First-principles data

With PET-OMat-S (machine-learned potential), we obtain for Ni2Al5 (C2/m) an atomic volume of 14.0 Å³/atom.